Calculated properties

r2SCAN predicts that Sc₃Zr₃MnAs₂ (P-62m) has a largest sphere-integrated spin magnetisation of 2.73 μB.